Computed values

* free-standing (011) slab of polar orthorhombic (Pca21) HfO₂ with 16 cation layers, polar axis c, bare, faces named by its polarization as cut: r2SCAN+rVV10 (remark: not checked against measurements; the film left that phase as it relaxed, and what it became depends on the search; the phase may yet survive in DFT; a lower form may have been missed) effective coordination number in cation layer 1, counted from the positively polarized surface 5.7, effective coordination number in cation layer 2, counted from the positively polarized surface 6.5, effective coordination number in cation layer 3, counted from the positively polarized surface 6.3, effective coordination number in cation layer 4, counted from the positively polarized surface 6.4, effective coordination number in cation layer 5, counted from the positively polarized surface 6.3, effective coordination number in cation layer 6, counted from the positively polarized surface 6.4
* substrate-free Hf₀.₅Zr₀.₅O₂ film 6 cation layers thick, cut parallel to the (110) plane of the tetragonal P42/nmc crystal, indexed on a 3.6 × 3.6 × 5.2 Å cell, Hf and Zr in alternate planes, in-plane lattice relaxed, with areas as cut, bare: r2SCAN+rVV10 (remark: not checked against measurements) layer-resolved ECoN averaged over both slab faces, cation layer 1 from the surface 4.9, layer-resolved ECoN averaged over both slab faces, cation layer 2 from the surface 6.5, layer-resolved ECoN averaged over both slab faces, cation layer 3 from the surface 7.0